Computed values

With r²SCAN, we obtain for La2Ni3Ge5 (Ibam) a volume of 17.6 A^3/atom.

Calculations on cesium gold tin sulfide (CsAuSnS3) (P4/mcc) with r2SCAN+rVV10 yield a volume of 29.6 A^3/atom.

With r²SCAN, we obtain for TaNb4Ni4P4 (I4/m) a volume of 13.3 A^3/atom.

Calculations on zirconium vanadium nitride (Zr31VN32) (Pm-3m) with r²SCAN yield a volume of 12.0 A^3/atom.

Calculations on Al2 As1 Sb1 (I-42d) with r2SCAN+rVV10 yield a volume of 25.8 A^3/atom.

Calculations on Ge2 O6 Sn1 (P4_2/mnm) with r²SCAN yield a volume of 10.2 A^3/atom.

With HSE06, we obtain for La16Mo7O44(SO4) (Cm) a volume of 15.9 A^3/atom.

With r²SCAN, we obtain for yttrium hafnium nitride (Y2Hf2N3) (R-3m) (spin-restricted) a volume of 14.9 A^3/atom.